First-principles data

monoclinic ordered Zr0.5Ti0.5I2 (#8), sheet, 1 monolayer by TM (remark: doubtful: it includes the strain energy of another functional's geometry) → ΔH_f -1.1 eV/atom
monoclinic Zr4Zn2S (#12) by DFT-PBEsol → ΔH_f -0.7 eV/atom